Computed values

Within r2SCAN meta-GGA, hexagonal GaMgTm (P-62m, hexagonal) is found to have an electron occupation of the 5d subshell per thulium atom of 2.2, an occupied Tm 5d band center relative to the Fermi level of -2.11 eV, an electron occupation of the 4s subshell per gallium atom of 1.3, an occupied Ga 4s band center relative to the Fermi level of -6.65 eV, an electron occupation of the 4p subshell per gallium atom of 3.1 and an occupied Ga 4p band center relative to the Fermi level of -2.13 eV.
Ag3BiSe3 (R3c) was studied in r²SCAN shifted to the HSE06 gap+SOC, where its refractive index for 589 nm light polarised normal to the c axis equals 4.48 and its refractive index at 589 nm for light polarized along c equals 4.76.
Within r2SCAN meta-GGA, monoclinic OsO5P (C2/c, monoclinic) is found to have a magnitude of m_s(Os) with SOC of 0.93 μ_B.
Ag7Te2Se2 (Cm) was studied in r2SCAN meta-GGA, where its density of states at the Fermi level with spin-orbit coupling equals 0.43 per eV per atom.